Simulation summary

Mn3CoB4 in Pm
functional: GGA-PBE
electronic density of states near the Fermi level (within about 0.2 eV): 0.544 states/eV per atom
DOS spin polarization near EF: -17.60 %
maximum local spin moment: 1.759 μ_B

fluorite-type nickel disilicide, ε_biax = +3% in the (001) plane
functional: SCAN
electronic density of states near the Fermi level (within about 0.2 eV): 0.283 states/eV per atom
avg. Fermi velocity vF: 6.859 10⁵ m/s

Mn2NCl in P3m1, using the Co2NCl cell parameters
functional: MS2
electronic density of states near the Fermi level (within about 0.2 eV): 0.277 states/eV per atom
avg. Fermi velocity vF: 2.379 10⁵ m/s
DOS spin polarization near EF: -15.53 %
maximum local spin moment: 3.276 μ_B

InYB2N4 in Pmm2
functional: AM05
electronic density of states near the Fermi level (within about 0.2 eV): 0.050 states/eV per atom

HfZr2TiN4 in C2/m, +2% uniaxial strain along [001], other dimensions held
functional: SCAN
electronic density of states near the Fermi level (within about 0.2 eV): 0.371 states/eV per atom

Mo3N2 in R3m
functional: r²SCAN+rVV10
electronic density of states near the Fermi level (within about 0.2 eV): 0.539 states/eV per atom

TaWMoP3 in R3
functional: r2SCAN meta-GGA
electronic density of states near the Fermi level (within about 0.2 eV): 0.487 states/eV per atom

TaNb2P3 in Amm2
functional: GGA-PBEsol
electronic density of states near the Fermi level (within about 0.2 eV): 0.220 states/eV per atom

ordered Ta0.5Nb0.5C in P-6m2, using the TaNbN2 cell parameters
functional: GGA-PBEsol
electronic density of states near the Fermi level (within about 0.2 eV): 0.717 states/eV per atom
avg. Fermi velocity vF: 3.993 10⁵ m/s

B2 ScRu in Pm-3m, +2% biaxial strain in the (111) plane
functional: GGA-PBE
electronic density of states near the Fermi level (within about 0.2 eV): 0.959 states/eV per atom
avg. Fermi velocity vF: 4.950 10⁵ m/s
energy difference ΔE with respect to the unstrained lattice: 7.918 meV/atom
average in-plane stress (σxx + σyy)/2 (tensile > 0): 3.715 GPa

NiAs-type titanium monosulfide, uniaxial strain ∥ [0001]: -1.6%
functional: GGA-PBEsol
electronic density of states near the Fermi level (within about 0.2 eV): 0.610 states/eV per atom
energy difference ΔE with respect to the unstrained lattice: 3.265 meV/atom
longitudinal stress in uniaxial tension (+) or compression (−): -4.032 GPa

Rh4CoAl3 in P3m1
functional: GGA-PBE
electronic density of states near the Fermi level (within about 0.2 eV): 0.663 states/eV per atom
DOS spin polarization near EF: -12.30 %
maximum local spin moment: 1.222 μ_B